Simulation summary

surface reaction CH₃CH₂OH_ads → CH₃CHOH_ads + H_ads on Rh(111) with 9.9 × 10¹⁴ cm⁻² of preadsorbed CO, surface cell area 1.01 nm² / harmonic transition-state theory on optB88-vdW//rev-vdW-DF2 (remark: the same calculation in rev-vdW-DF2 missed its lab check on clean surfaces' barriers; the barrier may be too high, as the path starts above the reactants' lowest state; the barrier may be too low, as DFT didn't follow the whole path; any barrier to entering the layer is left out) / log10 γ (reaction probability per gas-phase collision with the surface, no blocking by the layer, 300 °C): -2.3